formula & space group & functional & result \\
\hline
ZnCaGe2 & P21/m, no. 11 & r2SCAN & real part of the dielectric constant at a wavelength of 633 nm 6.7; ε″(633 nm) 13 \\
Ga2Y3Si2 & C2/m, no. 12 & r2SCAN & ε2^inter(0.5 eV) 43; ε2^inter(0.75 eV) 25; ε2^inter(1 eV) 19; ε2^inter(1.25 eV) 15; ε2^inter(1.5 eV) 12; ε2^inter(2 eV) 16 \\
La3Ir2Ge3 & Cmcm & r2SCAN & L* 74; colour parameter a* -1; color parameter b* 0.00; C* 1 \\
Zr2AgF11 & Ibam, no. 72 & r2SCAN & hole effective mass along [001] 21 m_e; hole eff. mass (b direction) 32 m_e \\
Ni5Al3Ge2 & Cmcm & r2SCAN & unscreened free-carrier plasma energy ħω_p 4.58 eV; minimum unscreened plasma energy over polarizations 2.95 eV; lowest plasmon frequency 18.30 eV; LSPR quality factor −ε′/ε″ (λ = 633 nm) 0.02; solar absorptance of an opaque sample 43 %; daylight transmission at 10 nm thickness 34 % \\
Cu4SiP10 & R3m & r2SCAN & formation energy -0.12 eV/atom \\
ZnCa2Sb2 & Ibam, no. 72 & r²SCAN+rVV10 & solar absorptance of an opaque sample 62 %; daylight transmission at 10 nm thickness 32 %; hyperbolic bandwidth 0.00 eV; mean interband ε″ (800–2500 nm) 0.88 \\
Ga7Cu5La & Imm2, no. 44 & r2SCAN & per-atom electron population of the occupied Ga(4s) states 1.1; occupied Ga 4s band centre relative to EF -6.64 eV; per-atom electron population of the occupied Ga(4p) states 2.2; occupied Ga 4p band centre relative to EF -4.07 eV \\